First-principles data

crystal, method, remark, result
"a-B–Si–Ti–O (14.7 at.% B, 14.3 at.% Si, 6.8 at.% Ti and 64.2 at.% O)", r²SCAN+rVV10, a learned potential made the glass; this method failed its lab check; its conductivities tend to be low, Allen–Feldman κ at 600 K 0.856 W/(m K)
a-Ga0.68In0.25Zn0.07O1.47, r²SCAN+rVV10, a learned potential made the glass, density ρ 5.63 g/cm³